With r2SCAN+rVV10, we obtain for mercuric peroxide [C2/m] a distance to the next valence band of 2.59 eV.
Calculations on CaAg₂SiF₈ [P2/m] with r2SCAN yield a distance to the next valence band of 0.20 eV.
Calculations on La2OSe2 [Cmc21] with r2SCAN+rVV10 yield a distance to the next valence band of 0.00 eV.
With r2SCAN+rVV10, we obtain for PrHAt₂ [R3m] a distance to the next valence band of 0.11 eV.
Calculations on Cs₅NbO₄F₂ [Amm2] with r2SCAN+rVV10 yield a distance to the next valence band of 0.00 eV.
With r2SCAN, we obtain for CuSbS2 [Cc] a distance to the next valence band of 0.17 eV.
With r2SCAN, we obtain for CsPr(CO₃)₂ [P1̄] a distance to the next valence band of 0.03 eV.
With r2SCAN+rVV10, we obtain for FrAgCl₂ [Cmcm] a distance to the next valence band of 0.00 eV.
With r2SCAN+rVV10, we obtain for K₂SiSe₃ [C2/m] a distance to the next valence band of 0.08 eV.
With r2SCAN, we obtain for LiCuIn₂S₄ [I4̄] a distance to the next valence band of 0.00 eV.
With r2SCAN+rVV10, we obtain for C₁₂H₁₀Cl₃NO₃S [P2₁/m] a distance to the next valence band of 0.03 eV.
With r2SCAN+rVV10, we obtain for Cs₄BiSbCl₁₂ [I4₁/amd] a distance to the next valence band of 0.32 eV.